Formula; Case; Method; Remark; ICOHP before modification, averaged over the intact back bonds between P and lifted surface In bound to 3 added Br [eV]; avg. intact In-P back-bond ICOHP (after modification, lifted surface In bonded to 3 added Br) [eV]
initially bare InP(110), after adsorbing 8.2 HBr per nm²; 1.47 nm² cell; r²SCAN+rVV10; "a rebuilt layer, which a real surface needn't reach; from a provisional projection"; -5.06; -5.05